Tl3Te2 (P-3m1, trigonal), (10-10) surface plane by DFT (r2SCAN) -> WF 3.95 eV
ThGa2 (I41/amd, tetragonal), (105) surface plane by DFT (r2SCAN) -> WF 4.00 eV